At the LAK with a full core hole on r2SCAN geometries level, an O atom (neighbours Ga at 1.86 Å (which has 4 O), Zn at 1.91 Å (4 O), In at 2.13 Å (3 O); 3.41 Å from the defect) at an O vacancy (charge 0; the missing O was bonded to 1 In, 1 Ga and 2 Zn; nearest metals In at 1.5 Å, Zn at 2.2 Å, Zn at 2.3 Å, Ga at 2.7 Å and Zn at 3.5 Å) in a-InGaZnO (In:Ga:Zn = 1:1:2) (broadening of 1 eV, energy axis shifted so the ZnO peak matches experiment) (remark: such values missed their lab check; a learned potential made the glass) shows an O K-edge absorption onset at a cross section of 0.25 Mb of 531.99 eV, a centre of gravity of the oxygen K-edge X-ray absorption spectrum over 528–548 eV of 538.46 eV, a X-ray absorption peak energy E_p (O K edge, 1st of 5 peaks) of 534.6 eV, an energy of the 2nd of 5 peaks in the O K-edge XANES of 535.8 eV, an O K-edge XANES peak position (peak 3 of 5) of 537.1 eV and a X-ray absorption peak energy E_p (O K edge, 4th of 5 peaks) of 542.3 eV.
At the r2SCAN with a full core hole level, an O atom (neighbours Ga at 1.87 Å (which has 4 O), Zn at 2.01 Å (5 O), Zn at 2.02 Å (4 O), Zn at 2.09 Å (4 O)) in a-InGaZnO (In:Ga:Zn = 1:1:4) (pristine, quenched model 3, 1 eV broadening, energies calibrated against the measured ZnO peak) (remark: such values missed their lab check; a learned potential made the glass) shows an O K-edge absorption onset at a cross section of 0.25 Mb of 532.51 eV, a centre of gravity of the oxygen K-edge X-ray absorption spectrum over 528–548 eV of 538.66 eV, a X-ray absorption peak energy E_p (O K edge, 1st of 3 peaks) of 534.5 eV, an energy of the 2nd of 3 peaks in the O K-edge XANES of 539.3 eV and an O K-edge XANES peak position (peak 3 of 3) of 542.3 eV.
According to r2SCAN with half a core hole, a random O atom in a-InGaZnO (In:Ga:Zn = 4:1:1) (defectless) (remark: such values missed their lab check; a learned potential made the glass) has a photon energy at which the O K-edge absorption cross-section rises to 0.25 Mb (mean of the 3 sites where the absorber is bonded to 3 In, 1 eV broadening, calibrated on the experimental ZnO peak) of 531.06 eV, an O K-edge absorption onset averaged over the 8 sites bonded to 3 In and 1 Zn (0.25 Mb threshold, 1 eV broadening, calibrated to the measured ZnO peak) of 531.62 eV, a photon energy at which the O K-edge absorption cross-section rises to 0.25 Mb (mean of the 3 sites where the absorber is bonded to 4 In, 1 eV broadening, calibrated on the experimental ZnO peak) of 531.17 eV, a center of gravity of the O K-edge absorption from 528 to 548 eV (mean of 32 sites, 1 eV broadening, energy scale calibrated to the measured ZnO peak) of 538.57 eV, a centroid energy E_c of the O K-edge X-ray absorption spectrum (integration window 528–548 eV, 1 eV broadening, measured ZnO peak as energy calibrant, smallest value for 32 sites) of 537.87 eV and an O K-edge XANES centroid energy (max. of 32 sites, range 528–548 eV, broadening 1 eV, calibrated to the expt. ZnO peak) of 539.20 eV.
According to r2SCAN with half a core hole, an O atom (neighbours Zn at 1.94 Å (which has 4 O), In at 2.07 Å (5 O), In at 2.19 Å (6 O), Ga at 2.32 Å (5 O)) in amorphous In-Ga-Zn oxide (In:Ga:Zn = 2:1:1) (defect-free, quenched sample 1, 1 eV broadening, energy scale calibrated to ZnO's measured peak) (remark: such values missed their lab check; a learned potential made the glass) has an O K-edge absorption onset at a cross section of 0.25 Mb of 531.51 eV, a centre of gravity of the oxygen K-edge X-ray absorption spectrum over 528–548 eV of 538.57 eV, a X-ray absorption peak energy E_p (O K edge, 1st of 3 peaks) of 534.0 eV, an energy of the 2nd of 3 peaks in the O K-edge XANES of 538.0 eV and an O K-edge XANES peak position (peak 3 of 3) of 540.4 eV.
At the r2SCAN with half a core hole level, an O atom (neighbours Ga at 1.89 Å (which has 5 O), In at 2.07 Å (6 O), In at 2.28 Å (6 O), In at 2.52 Å (6 O)) in amorphous InGaZnO4 (a-InGaZnO4) (pristine, quenched model 1, 1 eV broadening, energies calibrated against the measured ZnO peak) (remark: such values missed their lab check; a learned potential made the glass) shows an O K-edge absorption onset at a cross section of 0.25 Mb of 531.57 eV, a centre of gravity of the oxygen K-edge X-ray absorption spectrum over 528–548 eV of 538.72 eV, a X-ray absorption peak energy E_p (O K edge, 1st of 3 peaks) of 533.6 eV, an energy of the 2nd of 3 peaks in the O K-edge XANES of 537.2 eV and an O K-edge XANES peak position (peak 3 of 3) of 541.2 eV.
At the r2SCAN with a full core hole level, an O atom (neighbours Ga at 1.82 Å (which has 4 O), Zn at 1.98 Å (5 O), In at 2.05 Å (5 O)) in amorphous In-Ga-Zn oxide (In:Ga:Zn = 1:3:2) (defect-free, quenched sample 3, 1 eV broadening, energy scale calibrated to ZnO's measured peak) (remark: such values missed their lab check; a learned potential made the glass) shows an O K-edge absorption onset at a cross section of 0.25 Mb of 532.09 eV, a centre of gravity of the oxygen K-edge X-ray absorption spectrum over 528–548 eV of 538.63 eV, a X-ray absorption peak energy E_p (O K edge, 1st of 4 peaks) of 535.5 eV, an energy of the 2nd of 4 peaks in the O K-edge XANES of 537.8 eV, an O K-edge XANES peak position (peak 3 of 4) of 543.2 eV and a X-ray absorption peak energy E_p (O K edge, 4th of 4 peaks) of 547.1 eV.
According to r2SCAN with half a core hole, an O atom (neighbours Ga at 1.89 Å (which has 4 O), In at 2.29 Å (5 O), In at 2.34 Å (5 O), In at 2.36 Å (6 O)) in amorphous In-Ga oxide (In:Ga = 3:1) (defect-free, quenched sample 2, 1 eV broadening, energy scale calibrated to ZnO's measured peak) (remark: such values missed their lab check; a learned potential made the glass) has an O K-edge absorption onset at a cross section of 0.25 Mb of 531.63 eV, a centre of gravity of the oxygen K-edge X-ray absorption spectrum over 528–548 eV of 538.26 eV, a X-ray absorption peak energy E_p (O K edge, 1st of 3 peaks) of 533.5 eV, an energy of the 2nd of 3 peaks in the O K-edge XANES of 537.4 eV and an O K-edge XANES peak position (peak 3 of 3) of 539.1 eV.
According to LAK with a full core hole on r2SCAN geometries, an O atom (neighbours Ga at 1.85 Å (which has 4 O), Ga at 1.87 Å (4 O), Zn at 1.99 Å (3 O); 2.55 Å from the defect) at an O vacancy (charge 0; the missing O was bonded to 1 In, 2 Ga and 1 Zn; nearest metals In at 1.4 Å, Ga at 1.8 Å, Zn at 2.5 Å, Ga at 2.5 Å and Ga at 3.5 Å) in a-InGaZnO (In:Ga:Zn = 1:2:1) (broadening of 1 eV, energy axis shifted so the ZnO peak matches experiment) (remark: such values missed their lab check; a learned potential made the glass) has an O K-edge absorption onset at a cross section of 0.25 Mb of 532.62 eV, a centre of gravity of the oxygen K-edge X-ray absorption spectrum over 528–548 eV of 538.50 eV, a X-ray absorption peak energy E_p (O K edge, 1st of 2 peaks) of 535.7 eV and an energy of the 2nd of 2 peaks in the O K-edge XANES of 542.6 eV.
At the r2SCAN with a full core hole level, an O atom (of a hydroxyl; neighbours Ga at 1.91 Å (which has 5 O), Zn at 2.08 Å (5 O); H at 0.971 Å; 0.97 Å from the defect) at interstitial H (charge +1; as a hydroxyl; nearest metals Ga at 2.4 Å, Zn at 2.5 Å, Ga at 2.5 Å, Ga at 2.8 Å and In at 2.9 Å) in amorphous In-Ga-Zn oxide (In:Ga:Zn = 2:2:1) (1 eV broadening, energy scale calibrated to ZnO's measured peak) (remark: such values missed their lab check; a learned potential made the glass; includes a lasting rearrangement of the glass) shows an O K-edge absorption onset at a cross section of 0.25 Mb of 533.87 eV, a centre of gravity of the oxygen K-edge X-ray absorption spectrum over 528–548 eV of 539.81 eV, a X-ray absorption peak energy E_p (O K edge, 1st of 5 peaks) of 536.2 eV, an energy of the 2nd of 5 peaks in the O K-edge XANES of 539.2 eV, an O K-edge XANES peak position (peak 3 of 5) of 541.1 eV and a X-ray absorption peak energy E_p (O K edge, 4th of 5 peaks) of 542.9 eV.
At the r2SCAN with a full core hole level, an O atom (neighbours Ga at 1.81 Å (which has 4 O), Ga at 1.87 Å (4 O), Ga at 1.91 Å (4 O); 2.42 Å from the defect) at an O vacancy (charge +2; the missing O was bonded to 2 In and 2 Ga; nearest metals Ga at 2.3 Å, In at 2.3 Å, Ga at 2.6 Å, In at 2.6 Å and In at 3.4 Å) in a-InGaZnO (In:Ga:Zn = 4:2:3) (broadening of 1 eV, energy axis shifted so the ZnO peak matches experiment) (remark: such values missed their lab check; a learned potential made the glass) shows an O K-edge absorption onset at a cross section of 0.25 Mb of 533.19 eV, a centre of gravity of the oxygen K-edge X-ray absorption spectrum over 528–548 eV of 538.86 eV, a X-ray absorption peak energy E_p (O K edge, 1st of 3 peaks) of 536.0 eV, an energy of the 2nd of 3 peaks in the O K-edge XANES of 538.1 eV and an O K-edge XANES peak position (peak 3 of 3) of 547.0 eV.
At the LAK with a full core hole on r2SCAN geometries level, the mean spectrum of 8 random O atoms in a-InGaZnO (In:Ga:Zn = 5:1:6) (pristine, quenched model 2, 1 eV broadening, energies calibrated against the measured ZnO peak) (remark: such values missed their lab check; a learned potential made the glass) shows an O K-edge absorption onset at a cross section of 0.25 Mb of 531.45 eV, a centre of gravity of the oxygen K-edge X-ray absorption spectrum over 528–548 eV of 538.32 eV, a X-ray absorption peak energy E_p (O K edge, 1st of 2 peaks) of 533.9 eV and an energy of the 2nd of 2 peaks in the O K-edge XANES of 537.9 eV.
According to LAK with a full core hole on r2SCAN geometries, an O atom (neighbours Ga at 1.91 Å (which has 5 O), Ga at 1.94 Å (5 O), Ga at 1.96 Å (5 O)) in amorphous Ga2O3 (a-Ga2O3) (pristine, quenched model 4, 1 eV broadening, energies calibrated against the measured ZnO peak) (remark: such values missed their lab check; a learned potential made the glass) has an O K-edge absorption onset at a cross section of 0.25 Mb of 532.26 eV, a centre of gravity of the oxygen K-edge X-ray absorption spectrum over 528–548 eV of 538.96 eV, a X-ray absorption peak energy E_p (O K edge, 1st of 3 peaks) of 534.1 eV, an energy of the 2nd of 3 peaks in the O K-edge XANES of 539.6 eV and an O K-edge XANES peak position (peak 3 of 3) of 542.6 eV.